- Si (silicon) (space group Fd$\bar{3}$m), tensile loading in the [110] direction, uniaxial stress state: r2SCAN meta-GGA volume change at 1% tensile strain 0.6 %, volume change at 2.5% tensile strain 1.5 %, volume change at 5% tensile strain 2.9 %, volume change at 7.5% tensile strain 4.2 %, volume change at 10% tensile strain 5.5 %, volume change at 12.5% tensile strain 6.5 %